First-principles data

Crystal  Symmetry  Functional  Energy of formation [eV/atom]
Sn2CdIn  Fm-3m, #225  PET-OMAD-S (machine-learned potential)  0.05
CdZn4O5  R3m  PBE  -1.32